Q: What does DFT-PBE give for FeCoNi2 (space group Cmmm)?
A: The density is 8.682 g cm⁻³, the mean nearest-neighbour distance is 2.479 Å, the a is 4.960 Å, the b-axis length is 7.222 Å, the c-axis lattice parameter is 2.479 Å and the average distance from the Ni site to its 12 nearest neighbors is 2.504 Å.